Computed values

At the r2SCAN+rVV10 shifted to the HSE06 gap level, Cs4InSbBr12 in P4/mmm shows a refractive index at 589 nm (E ⊥ c) of 1.68 and a refractive index for 589 nm light polarised parallel to the c-axis of 1.67.
At the r2SCAN shifted to the HSE06 gap level, Bi2DyO4Cl in #123 shows a refractive index at 589 nm (E ⊥ c) of 2.32 and a refractive index for 589 nm light polarised parallel to the c-axis of 2.25.
At the r2SCAN+U shifted to the HSE06 gap level, GaNiAtO6 in #163 shows a refractive index at 589 nm (E ⊥ c) of 2.46 and a refractive index for 589 nm light polarised parallel to the c-axis of 2.59.
According to r2SCAN+U shifted to the HSE06 gap, Li4CoPtO6 in C2 has a refractive index along c* at a wavelength of 589 nm of 2.49, a refractive index along the b axis at 589 nm of 2.79 and a refractive index at 589 nm for light polarized along a of 2.84.
According to r2SCAN shifted to the HSE06 gap, AgNa3F7 in #8 has an index of refraction at 50° to the a-axis for a wavelength of 589 nm of 1.89, a 589 nm refractive index for polarization 18° off the c-axis of 2.08 and a refractive index along the b axis at 589 nm of 2.27.
According to r2SCAN+rVV10 shifted to the HSE06 gap, Pu2Tl3SbSe6 in #12 has an index of refraction at 32° to the a-axis for a wavelength of 589 nm of 3.72, a 589 nm refractive index for polarization 13° off the c-axis of 3.81 and a refractive index along the b axis at 589 nm of 3.99.
At the r2SCAN+rVV10 shifted to the HSE06 gap level, Bi2Ag3Fr3 in #166 shows a refractive index at 589 nm (E ⊥ c) of 4.05 and a refractive index for 589 nm light polarised parallel to the c-axis of 4.45.
At the r2SCAN+rVV10 shifted to the HSE06 gap level, Cd3MnTe4 in Pmm2 shows a refractive index at 589 nm for light polarized along a of 3.09, a refractive index along the b axis at 589 nm of 3.07 and a refractive index for 589 nm light polarised parallel to the c-axis of 3.08.
According to r2SCAN+rVV10 shifted to the HSE06 gap, HgAgSI in #19 has a refractive index at 589 nm for light polarized along a of 2.70, a refractive index along the b axis at 589 nm of 2.47 and a refractive index for 589 nm light polarised parallel to the c-axis of 2.53.
According to r2SCAN shifted to the HSE06 gap, Sr3H5Cl in #63 has a refractive index at 589 nm for light polarized along a of 1.92, a refractive index along the b axis at 589 nm of 1.92 and a refractive index for 589 nm light polarised parallel to the c-axis of 1.93.
According to r2SCAN shifted to the HSE06 gap with spin–orbit coupling, Th2BeSrN4 in #63 has a refractive index at 589 nm for light polarized along a of 2.73, a refractive index along the b axis at 589 nm of 2.64 and a refractive index for 589 nm light polarised parallel to the c-axis of 2.59.
At the r2SCAN shifted to the HSE06 gap level, Ni4TiZr2Sb4 in #121 shows a refractive index at 589 nm (E ⊥ c) of 4.68 and a refractive index for 589 nm light polarised parallel to the c-axis of 4.59.
At the r2SCAN+rVV10 shifted to the HSE06 gap level, Cd3CuCl8 in #12 shows a 589 nm refractive index for polarization 18° off the c-axis of 1.84, a refractive index along the b axis at 589 nm of 1.88 and an index of refraction at 19° to the a-axis for a wavelength of 589 nm of 1.93.
According to r2SCAN+rVV10 shifted to the HSE06 gap, ZnHgTe2 in #122 has a refractive index at 589 nm (E ⊥ c) of 3.53 and a refractive index for 589 nm light polarised parallel to the c-axis of 3.45.
According to r2SCAN shifted to the HSE06 gap, CsKMo3O10 in P-1 has an index of refraction at 35° to the a-axis for a wavelength of 589 nm of 1.96, a 589 nm refractive index for polarization 48° off the c-axis of 2.00 and a RI at 589 nm (vibration direction 55° from b) of 2.05.
At the r2SCAN+rVV10 shifted to the HSE06 gap level, C20H12Cl2N2 in #2 shows a 589 nm refractive index for polarization 30° off the c-axis of 1.66, an index of refraction at 53° to the a-axis for a wavelength of 589 nm of 2.03 and a RI at 589 nm (vibration direction 34° from b) of 2.35.
At the r2SCAN+U+rVV10 shifted to the HSE06 gap level, VRb2Cl6 in #71 shows a refractive index at 589 nm for light polarized along a of 2.04, a refractive index along the b axis at 589 nm of 2.00 and a refractive index for 589 nm light polarised parallel to the c-axis of 1.96.
According to r2SCAN shifted to the HSE06 gap, Nb2CaLiO6F in #119 has a refractive index at 589 nm (E ⊥ c) of 2.00 and a refractive index for 589 nm light polarised parallel to the c-axis of 1.98.
At the r2SCAN+rVV10 shifted to the HSE06 gap level, C21H30AuF6Sb in #146 shows a refractive index at 589 nm (E ⊥ c) of 1.75 and a refractive index for 589 nm light polarised parallel to the c-axis of 1.64.
At the r2SCAN+rVV10 shifted to the HSE06 gap level, GaSr2GeP in #11 shows a refractive index along the b axis at 589 nm of 3.31, a refractive index at 589 nm nearly normal to the ab plane of 3.12 and an index of refraction at 5° to the a-axis for a wavelength of 589 nm of 3.86.
At the r2SCAN+rVV10 shifted to the HSE06 gap level, ThAgLi2Cl8 in #2 shows an index of refraction at 39° to the a-axis for a wavelength of 589 nm of 1.83, a RI at 589 nm (vibration direction 33° from b) of 2.20 and a 589 nm refractive index for polarization 35° off the c-axis of 2.15.
At the r2SCAN+rVV10 shifted to the HSE06 gap level, Tl2CsSb2Cl9 in #164 shows a refractive index at 589 nm (E ⊥ c) of 2.28 and a refractive index for 589 nm light polarised parallel to the c-axis of 2.29.
According to r2SCAN+rVV10 shifted to the HSE06 gap, Cu3Cs3P2 in #166 has a refractive index at 589 nm (E ⊥ c) of 3.13 and a refractive index for 589 nm light polarised parallel to the c-axis of 2.91.
According to r2SCAN shifted to the HSE06 gap, double perovskite RuYSr2O6 has an index of refraction at 12° to the a-axis for a wavelength of 589 nm of 2.32, a refractive index along the b axis at 589 nm of 2.33 and a 589 nm refractive index for polarization 23° off the c-axis of 2.37.
According to r2SCAN+rVV10 shifted to the HSE06 gap, (C4H4N2)(C2I2F4) in #2 has a 589 nm refractive index for polarization 58° off the c-axis of 1.59, a RI at 589 nm (vibration direction 27° from b) of 1.76 and a 589 nm refractive index for polarization 32° off the c-axis of 2.09.
At the r2SCAN+rVV10 shifted to the HSE06 gap level, C18H18ClNOS in #2 shows a RI at 589 nm (vibration direction 40° from b) of 1.71, a refractive index along c* at a wavelength of 589 nm of 1.95 and an index of refraction at 29° to the a-axis for a wavelength of 589 nm of 2.05.
According to r2SCAN+rVV10 shifted to the HSE06 gap, Mg3K2GeAs4 in #21 has a refractive index at 589 nm for light polarized along a of 2.84, a refractive index along the b axis at 589 nm of 2.59 and a refractive index for 589 nm light polarised parallel to the c-axis of 2.82.
According to r2SCAN+U shifted to the HSE06 gap, FeLi5Br8 in #65 has a refractive index at 589 nm for light polarized along a of 2.06, a refractive index along the b axis at 589 nm of 2.05 and a refractive index for 589 nm light polarised parallel to the c-axis of 2.09.
At the r2SCAN+rVV10 shifted to the HSE06 gap level, HgKRbO in #44 shows a refractive index at 589 nm for light polarized along a of 1.36, a refractive index along the b axis at 589 nm of 2.55 and a refractive index for 589 nm light polarised parallel to the c-axis of 2.53.
At the r2SCAN shifted to the HSE06 gap level, NiAlAm3S7 in P63 shows a refractive index at 589 nm (E ⊥ c) of 1.61 and a refractive index for 589 nm light polarised parallel to the c-axis of 1.84.
Measurements on NbLiO3 (R3c) find a refractive index of 2.2 (at 1500 nm, in the basal plane) and a refractive index of 2.2 (at 550 nm, along c, 300 K). At the r2SCAN shifted to the HSE06 gap level, paraelectric NbLiO3 shows a refractive index at 589 nm (E ⊥ c) of 2.34 and a refractive index for 589 nm light polarised parallel to the c-axis of 2.42.
At the r2SCAN+rVV10 shifted to the HSE06 gap level, Zn3Si4O12H2 in #2 shows a refractive index along c* at a wavelength of 589 nm of 1.64, a RI at 589 nm (vibration direction 22° from b) of 1.65 and an index of refraction at 52° to the a-axis for a wavelength of 589 nm of 1.65.